DFT results

Formula & Symmetry & System & Functional & Remark & Result \\
\hline
Ru interstitial in hydrogenated amorphous silicon nitride (a-SiN:H, 20 at.% H) & - & total cell charge +2, mean over cells of the lowest-energy site & r2SCAN & the glass is a bond-switching model & Bader charge of Ru 0.65 e; net spin moment 0 μB \\
4H-SiC(0001) with one OH bonded to every surface silicon atom & - & etch step (*C)3Si(OH) + HF(g) + H2O(g) → (*C)3SiF + H2O(g) + H2O(g) (HF replacing OH, with H2O as the proton's relay), supercell cross-section 0.98 nm² & transition-state theory on HSE06-D3(BJ)//r2SCAN+rVV10 & r2SCAN+rVV10 missed its lab check on barriers; on the hexagonally stacked one of this polytype's two terraces & log10 of the rate constant of crossing the barrier in s⁻¹ (from the adsorbed state, 25 °C) -16.9; log10 of the rate constant of crossing the barrier in s⁻¹ (from the adsorbed state, 250 °C) -5.1; log10 of the rate constant of crossing the barrier in s⁻¹ (from the adsorbed state, 600 °C) 1.1 \\
the reaction Al(CH3CH(CH2)CH3)3* + TiCpCl3* → Al(CH3CH(CH2)CH3)3Cl* + TiCpCl2* on Al-terminated Al3Ti(110) & - & - & r2SCAN+rVV10//rev-vdW-DF2 & the same calculation in rev-vdW-DF2 missed its lab check; may include the slab's own magnetism; only an estimate, as no saddle converged & activation barrier from the separately adsorbed reactants 0.39 eV \\
isolated neutral In–Sb atom pair & - & lowest potential curve found, separated-atom asymptote set to zero & scalar-relativistic MP2 & not checked against measurements & interaction energy (1.6 Å apart) 19.91 eV; interaction energy (1.8 Å apart) 7.722 eV; interaction energy (2 Å apart) 2.320 eV; interaction energy (2.2 Å apart) 0.077 eV; interaction energy (2.4 Å apart) -0.826 eV; interaction energy (2.6 Å apart) -1.204 eV \\
fcc Cu Σ3(111)[1$\bar{1}$0] symmetrical tilt grain boundary with Pd solute & - & solute coverage of one atom per 0.66 nm² & r2SCAN & only its sign was checked against measurements & Rice-Wang change in the work of separation per solute atom (negative if embrittling) (solute at its most stable site on either fracture surface) -0.20 eV; change in the work of separation per area (solute at its most stable site on either fracture surface) -0.05 J/m² \\
gas-phase dissociative ionization e⁻ + Ru(acac)(cod) → Ru(cod)⁺ + acac + 2 e⁻ & - & acac: acetylacetonato, cod: 1,5-cyclooctadiene & PBE0-D3(BJ)//ωB97X-D3(BJ) & not checked against measurements & thermochemical threshold energy at 0 K 10.21 eV \\
reaction cyclo[C(CCH2)CHCHCHCH]* → cyclo[C(C)CHCHCHCH]* + CH2* on Ni-terminated δ-Ni2Si(100) (axes b < a < c) & - & - & optB88-vdW//rev-vdW-DF2 & not checked against measurements & reaction energy (each species adsorbed separately) 0.80 eV \\
P at the W Σ3 (111) symmetric tilt GB with [1$\bar{1}$0] tilt axis (bcc) & - & solute coverage of one atom per 0.70 nm² & RPBE & only its sign in r2SCAN was checked against measurements & Rice-Wang change in the work of separation per solute atom (negative if embrittling) (solute at its most stable site on either fracture surface) -0.90 eV \\
gas-phase TS for protolytic formation of MoO$_{2}$(NH$_{2}$NH)I from MoO$_{2}$I$_{2}$ and N$_{2}$H$_{4}$ with release of HI & - & singlet pathway, elementary step 1 of 2 & ωB97X-D3(BJ) & - & H-I distance (bond that the reaction forms) 2.29 Å; H-I Mayer bond order (bond that the reaction forms) 0.29 \\
gaseous TiCl4(PMe3) & - & name: tetrachloro(trimethylphosphine)titanium & binary-encounter-Bethe (BEB) theory on Hartree-Fock orbitals with an ωB97M-V threshold & not checked against measurements; Hartree-Fock's electronic state may differ from DFT's & electron-impact ionization rate coefficient (Maxwellian electrons, kT = 2 eV) 4.7e-16 m³/s; electron-impact ionization rate coefficient (Maxwellian electrons, kT = 3 eV) 4.3e-15 m³/s; electron-impact ionization rate coefficient (Maxwellian electrons, kT = 5 eV) 3.1e-14 m³/s; electron-impact ionization rate coefficient (Maxwellian electrons, kT = 10 eV) 1.8e-13 m³/s \\
reaction PdOBr(g) → PdBr(g) + O(g) & - & - & PBE0-D3(BJ)//ωB97X-D3(BJ) & not checked against measurements & bond dissociation energy at 0 K 2.50 eV \\
hydroxylated monoclinic HfO2(-111), with 2.3 terminal OH and 2.3 bridging OH per nm² & - & reaction O-H* + O-HfI3* → (O)2HfI2* + HI (later ligand exchange; following O-H* + HfI4 → O-HfI3* + HI; the grafted Hf is bonded to two O and one OH of the surface), 1.31 nm² cell & ωB97M-V//r2SCAN+rVV10 & r2SCAN+rVV10 missed its lab check on barriers & activation barrier 1.43 eV; reverse barrier (from the adsorbed products) 0.24 eV; overall barrier (largest rise from any state to a later one, desorption included) 2.07 eV \\
amorphous In-Ga-Zn oxide (In:Ga:Zn = 4:1:1) & - & O atom (bonded to 4 In; 3.24 Å from the defect) at an O vacancy (charge 0; the missing O was bonded to 3 In; nearest metals In at 1.5 Å, In at 1.9 Å, In at 2.9 Å, In at 3.5 Å and In at 3.7 Å) & LAK on r2SCAN geometries & such values missed their lab check; a learned potential made the glass; the structure isn't a minimum in HSE06 & quadrupole coupling C_Q of ¹⁷O -2.68 MHz \\
gaseous TiCp(NH2)3⁻ & - & doublet, anion of: triamido(cyclopentadienyl)titanium & ωB97X-D3(BJ) & - & Hirshfeld charge on the Ti atom 0.31 e; Hirshfeld charge on the cyclopentadienyl ligand -0.36 e; least positive Hirshfeld charge on one amido ligand -0.33 e; most positive Hirshfeld charge on one amido ligand -0.30 e; Hirshfeld spin population on the Ti atom 0.87; Hirshfeld spin population on the cyclopentadienyl ligand 0.05 \\
Rh & Fm$\bar{3}$m & freestanding 0.38 nm (100) film, 2 monolayers & PBEsol on rescaled r2SCAN geometries & functionals differ widely on its moments & density of states at the Fermi level 2.11 states/(eV atom) \\
AlN, layered hexagonal, buckling suppressed by constraint, In dopant on 8.33% of cation sites & - & film constrained in plane to the (0001) net of the wurtzite phase, equibiaxial strain +1%, alloy modeled by one Al$_{44}$In$_{4}$N$_{48}$ SQS & HSE06 on r2SCAN+rVV10 geometries & not checked against measurements & highest filled level relative to the wurtzite film's (aligned at the anions) 1.19 eV; lowest empty level relative to the wurtzite film's (aligned at the anions) 0.74 eV \\